Calculated properties

1. Cd2Si2PAs3 (C2), P1 order with 67% unlike pairs: HSE06 calculated bandgap energy 1.75 eV
2. α-TiCr2, -1.2% uniaxial strain along [111]: r²SCAN calculated bandgap energy 0.00 eV
3. Cd2HfZrN4 (Imma), Imma order with 46% unlike pairs: PBEsol calculated bandgap energy 1.27 eV
4. hexachlorobenzene (C6Cl6), +1% biaxial strain in the (100) plane: r2SCAN+D3(BJ)-ATM direction-averaged hole mass m_h (harmonic mean) 3.117 m₀, E_strain 0.167 meV/atom, mean in-plane stress σ_∥ (positive = tensile) 0.153 GPa
5. CoNi2Pd (P4/mmm): PBEsol lattice parameter a 2.563 angstrom, c-axis lattice parameter 7.015 angstrom, crystal density 10.19 g/cm³, average distance from each atom to its closest neighbor 2.461 angstrom, smallest first-neighbour distance of cobalt 2.427 angstrom, maximum first-shell Co–neighbour separation r_max 2.563 angstrom
6. ScRhPtSn (I-4m2): PET-OMAD-S (machine-learned potential) lowest q = 0 optical phonon frequency ν_opt (minus sign if imaginary) 99.23 1/cm
7. ScCr2Si2 (I4/mmm): PBEsol (remark: not the ground state) atomic volume 14.2 Å^3/atom
8. Ni2AuIn (Fm-3m): PBEsol atomic volume 14.1 Å^3/atom
9. BaAgF6 (C2/m): PET-MAD-S 1.6 (machine-learned potential) lowest q = 0 optical phonon frequency ν_opt (minus sign if imaginary) -56.12 1/cm
10. MgZnO2 (C2/m): r²SCAN electron effective mass 0.30 m₀
11. BaZnMnO4 (Fmm2): r²SCAN crystal density 5.635 g/cm³, average distance from each atom to its closest neighbor 2.008 angstrom, lattice parameter a 5.326 angstrom, lattice constant b 5.329 angstrom, c-axis lattice parameter 13.36 angstrom, mean distance between the zinc site and the 9 closest atoms 2.509 angstrom
12. CaEuFe4Si4 (Cmmm), -3% biaxial strain in the (010) plane: r²SCAN (remark: doubtful) atomic volume 15.3 Å^3/atom
13. BaCuTe2 (P4/nmm), -0.5% biaxial strain in the (001) plane: rVV10 density of states within about 0.2 eV of the Fermi energy 0.223 states/eV per atom
14. Ti2VS2Se4 (P3m1): LDA density of states within about 0.2 eV of the Fermi energy 0.499 states/eV per atom, near-E_F spin polarization -22.71 %, largest atomic spin magnetic moment 0.360 μB
15. CuZnHgBSe4 (I-4), +1% uniaxial strain along [100]: r²SCAN electron effective mass 0.09 m₀
16. C3H3BrN2Se3 (P2_1/m): r2SCAN+D3(BJ) calculated bandgap energy 1.53 eV
17. Eu4La4Sb3As (Amm2): PBEsol total magnetic moment per atom 2.44 μB/atom
18. NbMoNi2Co4 (Cmmm): r²SCAN density of states within about 0.2 eV of the Fermi energy 0.668 states/eV per atom, near-E_F spin polarization -41.28 %, largest atomic spin magnetic moment 0.379 μB
19. Cd2ZnSb2 (P3m1): HSE06 atomic volume 26.0 Å^3/atom
20. Ru4PdGa5 (P4/mmm): PET-MAD-S 1.6 (machine-learned potential) (remark: without LO-TO splitting) highest phonon wavenumber at q = 0 (without LO–TO splitting) 229 1/cm
21. Fe6Co5Ni (Immm): PBEsol density of states within about 0.4 eV of the Fermi energy 0.954 states/eV per atom, near-E_F spin polarization -66.60 %, G_Hill 76.18 GPa, Hill-averaged Young's modulus 204.6 GPa, largest atomic spin magnetic moment 2.724 μB, Hill-averaged Poisson ratio 0.343
22. Ba2Ag4CuGe3 (P-4m2), +1% biaxial strain in the (001) plane: r²SCAN (remark: doubtful) density of states within about 0.2 eV of the Fermi energy 0.396 states/eV per atom
23. Zr5N4 (I4/m): SCAN+rVV10 (remark: doubtful: it includes the strain energy of another functional's geometry) enthalpy of formation -1.87 eV per atom
24. cobaltic oxide (Co2O3) (Cmcm): r²SCAN (remark: not the ground state) total magnetic moment per atom 0.71 μB/atom